Formula  Space group  System  Functional  Remark  Result
the gas-phase reaction CH3CH2OH + SiH(OSiH3)3 → H2 + Si(OSiH3)3(OCH2CH3)  -  second reactant: a molecular model of a hydride; surface modeled: silica  ωB97M-V//ωB97X-D3(BJ)  not checked against measurements  enthalpy of the singlet transition state relative to the separated reactants at 298 K 104.9 kJ mol⁻¹
monolayer MoS2, with one top S in 16 missing  -  etch step CHF3(g) → CHF2 (on 1 S) + F (on 2 Mo) (CHF3 breaking its C-F bond), 1.40 nm² surface cell  transition-state theory on HSE06-D3(BJ)//r2SCAN+rVV10  not checked against measurements  base-10 logarithm of the forward rate per unoccupied site in s⁻¹, from the gas at 1 Torr, 25 °C -25.5; base-10 logarithm of the forward rate per unoccupied site in s⁻¹, from the gas at 1 Torr, 250 °C -13.4; base-10 logarithm of the forward rate per unoccupied site in s⁻¹, from the gas at 1 Torr, 600 °C -6.7; lg(k/s⁻¹) at 25 °C, reactant already adsorbed -18.7; lg(k/s⁻¹) at 250 °C, reactant already adsorbed -5.4
GaN:Be (P63mc, [Be] = 1.2×10²¹ cm⁻³, 2.78% of Ga sites)  -  non-SOC calculation, ordered array of neutral impurities, host at its undoped r2SCAN lattice constants  TASK on r2SCAN geometries  not checked against measurements  number of free holes per dopant atom 1
low-density a-InGaZnO<sub>4</sub> (ρ = 4.75 g/cm³)  -  O atom (bonded to 2 In and 1 Zn; 3.60 Å from the defect) at an O vacancy holding one H (charge +1; as H on metal; the missing O was bonded to 1 In, 1 Ga and 2 Zn; nearest metals Zn at 1.7 Å, Zn at 1.9 Å, Ga at 2.2 Å, In at 2.5 Å and Zn at 3.1 Å)  LAK on r2SCAN geometries  such values missed their lab check; a learned potential made the glass  NQCC C_Q for ¹⁷O -5.04 MHz
GaN(0001), with three Cl for every four top Ga atoms  -  etch step *GaCl + *N + HF(g) + HF(g) → *GaCl-F + *N-H + HF(g) (HF splitting its H-F bond over GaCl and N, with a second HF as the proton's relay), initial d(N–Ga) = 1.93, 1.94, 1.95, 1.98 Å at one N site, 1.05 nm² supercell  r2SCAN+rVV10  not checked against measurements; other bonds change too; the polar slab has an unscreened field  ΔE<sub>co</sub>-ads of the two molecules prior to reaction (negative means binding) -1.20 eV; ΔE (separated reactants → separated products, best site) 0.31 eV
amorphous In-Ga-Zn-O (In:Ga:Zn = 1:4:1)  -  Ga atom (bonded to 6 O; to 5 O without the defect; 3.71 Å from the defect) at an O vacancy (charge +2; the missing O was bonded to 1 In and 2 Ga; nearest metals Ga at 2.1 Å, Ga at 2.3 Å, Ga at 2.5 Å, In at 2.9 Å and Ga at 2.9 Å)  r2SCAN  such values missed their lab check; a learned potential made the glass  C_Q(⁷¹Ga) -20.1 MHz; quadrupole asymmetry parameter η 0.59
clean W(110) surface  -  reaction Mo(PhEt)2 → C16H19Mo* + H* (by C-H scission; Mo(PhEt)2 = bis(ethylbenzene)molybdenum) at a full inhibitor layer of butanal (bound by butanal → C4H7O* + ½ H2; 4.0 per nm²), in-plane cell area 1.48 nm², pressure of the gas 10 Pa  transition-state theory on r2SCAN+rVV10  not checked against measurements; with estimated vibrations  Arrhenius E<sub>a</sub> of the reaction from the adsorbed state at 250 °C 1.77 eV; log10 A (s⁻¹), reaction from the adsorbed state, 250 °C 11.6; log10 of the forward rate constant from the adsorbed state (s⁻¹) at 250 °C -5.4; base-10 logarithm of the reverse rate coefficient in s⁻¹ at 250 °C 3.6; log10 of the fraction of impinging molecules that react at 250 °C -17.2
a free-standing (011) film of 8 cation layers cut from polar orthorhombic (Pca21) ZrO2  -  polar axis c, with 2 × (OH⁻ added on the positive face and H⁺ added on the negative face) per 38 Å² cell  r2SCAN+rVV10  not checked against measurements; includes the effect of the field from its faces' net charge  slab energy in excess of the bulk crystal and free H<sub>2</sub>O at 0 K, divided by the total area of both surfaces 1.111 J/m²; total energy referenced to the bulk monoclinic (P21/c) crystal and isolated H<sub>2</sub>O molecules at T = 0 K 362.6 meV per cation
amorphous Ga-Zn oxide (Ga:Zn = 1:1)  -  Zn atom (bonded to 5 O; 3.71 Å from the defect) at interstitial H (charge -1; as a hydroxyl; nearest metals Ga at 2.4 Å, Ga at 2.5 Å, Zn at 2.5 Å, Ga at 2.7 Å and Ga at 2.9 Å)  LAK on r2SCAN geometries  such values missed their lab check; a learned potential made the glass; metals trap two of the electrons, and in HSE06 such forms are almost never as stable as charge +1; includes a lasting rearrangement of the glass  C_Q(⁶⁷Zn) 13.4 MHz
monoclinic HfO2  P21/c  W on Hf's site, charge -1, spin 3/2, about C1 symmetry, nucleus: Hf with 7 O at 2.04 to 2.24 Å, 3.41 Å from the atom with the most spin  HSE06  hardly checked against measurements for such a metal; the isotropic part lacks core polarization  principal component of A(¹⁷⁷Hf) with the smallest absolute value 4.48 MHz; ¹⁷⁷Hf HFC principal value A<sub>ii</sub> (second largest in magnitude) 4.73 MHz; principal component of A(¹⁷⁷Hf) with the largest absolute value 4.99 MHz
H + AlH(CH<sub>3</sub>)<sub>2</sub> → H<sub>2</sub> + AlH(CH<sub>2</sub>)(CH<sub>3</sub>) (abstraction, gas phase)  -  -  r2SCAN-D4//ωB97X-D3(BJ)  -  heat of reaction ΔH at 298 K -34.8 kJ mol⁻¹
hydrogenated a-SiC containing 42 atom % H (Si<sub>40</sub>C<sub>44</sub>H<sub>60</sub> supercell)  -  reaction Si-C + H2O → Si-OH + H-C of one molecule with one Si-C bond, at one 1.91 Å bond picked for a low product, with the attacked Si bonded to 1 H and 3 C, and the leaving C to 1 H and 3 Si at angles of 101°, 103° and 131° to the bond  rev-vdW-DF2 on r2SCAN+rVV10 geometries  barely checked against measurements; the glass is a bond-switching model; probably about 0.2 eV too low, to judge by coupled cluster on molecules  ΔE‡ (relative to the separated gas molecule and glass) 1.26 eV; activation energy relative to the molecule's lowest-energy state next to the bond 1.34 eV